Simulation summary

- B1 Ga3 In2 N6 in P-6, no. 174: rev-vdW-DF2 (remark: doubtful: the cell and its end members may not have kept one structure) mixing energy relative to InB2N3 and InGa2N3 in the P63/mcm structure 80.56 meV/atom